{"formula": "YHfGe₄", "sg": "Amm2", "xc": "r2SCAN meta-GGA", "plasma frequency [eV]": 4.14, "rms Fermi velocity [×10⁵ m/s]": 7.24, "resistivity times mean free path [×10⁻¹⁶ Ω m²]": 22.5, "lowest plasma frequency [eV]": 2.30, "highest plasma frequency [eV]": 4.93, "resistivity times mean free path along best axis [×10⁻¹⁶ Ω m²]": 15.7}
{"formula": "Y₄MgAu₅", "sg": "P4/mmm", "xc": "r2SCAN meta-GGA", "plasma frequency [eV]": 4.91, "rms Fermi velocity [×10⁵ m/s]": 6.31, "resistivity times mean free path [×10⁻¹⁶ Ω m²]": 13.9, "lowest plasma frequency [eV]": 3.99, "highest plasma frequency [eV]": 5.30, "resistivity times mean free path along best axis [×10⁻¹⁶ Ω m²]": 12.2}